gas-phase dissociative ionization e⁻ + CH2NMe2 → CH3N(CH)CH3⁺ + H + 2 e⁻, parent molecule: dimethylaminomethyl radical | CCSD(T)//ωB97X-D3(BJ) (remark: not checked against measurements) | thermochemical threshold at 0 K 10.43 eV
gas-phase dissociative ionization e⁻ + AsH2(NHMe) → AsH(NHMe) + H⁺ + 2 e⁻ | PBE0-D3(BJ)//ωB97X-D3(BJ) (remark: not checked against measurements) | thermochemical threshold at 0 K 16.42 eV
gas-phase dissociative electron attachment e⁻ + La(SMe)3 → La(SMe)2⁻ (rearranged) + SMe | ωB97M-V//ωB97X-D3(BJ) (remark: not checked against measurements) | thermochemical threshold at 0 K 2.99 eV
loss of O⁻ from RuO2F2 on gas-phase electron attachment to leave neutral RuOF2 | r2SCAN-D4//ωB97X-D3(BJ) (remark: not checked against measurements) | thermochemical threshold at 0 K 2.69 eV
dissociative attachment of a free electron to GaCl(NH2)2 (gas phase, products Ga(NH2)2⁻ and Cl) | ωB97M-V//ωB97X-D3(BJ) (remark: not checked against measurements) | thermochemical threshold at 0 K 3.11 eV
gas-phase dissociative ionization e⁻ + Zn(allyl)Me → ZnMe⁺ + allyl + 2 e⁻ | B2GP-PLYP-D3(BJ)//ωB97X-D3(BJ) (remark: not checked against measurements) | thermochemical threshold at 0 K 9.67 eV
gas-phase dissociative ionization e⁻ + Ru(acac)2(CO) → Ru(acac)(CO)⁺ + acac + 2 e⁻, acac: acetylacetonato | ωB97M-V//ωB97X-D3(BJ) (remark: not checked against measurements) | thermochemical threshold at 0 K 10.82 eV
gas-phase dissociative electron attachment e⁻ + Al(OMe) → Al⁻ + OCH3 | r2SCAN-D4//ωB97X-D3(BJ) (remark: not checked against measurements) | thermochemical threshold at 0 K 4.22 eV
gas-phase dissociative electron attachment e⁻ + ZrCpCl3 → ZrCpCl2⁻ + Cl | B2GP-PLYP-D3(BJ)//ωB97X-D3(BJ) (remark: not checked against measurements; a ground state's spin is unsure) | thermochemical threshold at 0 K 3.94 eV
electron-impact polar dissociation of Ag(PF3) gas to PF3⁻ + Ag⁺ | PBE0-D3(BJ)//ωB97X-D3(BJ) (remark: not checked against measurements) | thermochemical threshold at 0 K 7.96 eV
the gas-phase dissociative ionization e⁻ + AlMe(AsH3) → AlMe + AsH3⁺ + 2 e⁻ | PBE0-D3(BJ)//ωB97X-D3(BJ) (remark: not checked against measurements) | thermochemical threshold at 0 K 9.84 eV
electron-attachment-induced C2H4 loss from gas-phase HfCl4(C2H4) giving HfCl4⁻ | ωB97M-V//ωB97X-D3(BJ) (remark: not checked against measurements) | thermochemical threshold at 0 K -0.97 eV